Computed values

We ran r²SCAN on cleavage through a sheet of As on Mo sites in the (100) plane of molybdenum (Mo) (Im3̄m) (arsenic sheet concentration 2.52/nm², equivalent to 1 in every 4 primitive planar cells, neutral supercell, split at an interlayer distance of 1.58 Å) (remark: not checked against measurements; r2SCAN probably overstates the clean faces' magnetism) and found that its change in rigid work of separation per As atom relative to the pure crystal is -2.77 eV, its theoretical cohesive strength for rigid-block separation is 37.6 GPa and its relative change in peak traction with respect to the pure crystal is -12.4 %.